Calculated properties

r2SCAN with half a core hole gives an O atom (of a hydroxyl; neighbours In at 2.23 Å (which has 5 O), In at 2.28 Å (6 O), In at 2.52 Å (6 O); H at 0.974 Å; 0.97 Å from the defect) at interstitial H (charge +1; as a hydroxyl; nearest metals In at 2.4 Å, In at 2.6 Å, Ga at 2.9 Å, In at 3.0 Å and Ga at 3.1 Å) in amorphous InGaZnO4 (a-InGaZnO4) (remark: such values missed their lab check; a learned potential made the glass) a ΔE_onset (O K-edge XAS, relative to the same atom without the defect) of 2.12 eV and an O K-edge XANES centroid shift (same atom, with defect minus without) of 1.16 eV.